With rev-vdW-DF2 on r2SCAN+rVV10 geometries, we obtain for one S atom on free-standing monolayer h-BN with a 21.8° tilt boundary of pentagons and heptagons, with B-B bonds (the relaxed defect's two sides differ, and one is called the upper) (remark: r2SCAN+rVV10 missed the one such barrier measured; bonds of the sheet break open; partly strain, at r2SCAN+rVV10's lattice constant) an energy of the penetration transition state with respect to the isolated atom of 1.07 eV and a saddle-point energy for passage through the sheet, relative to the pristine-sheet adatom of 2.04 eV.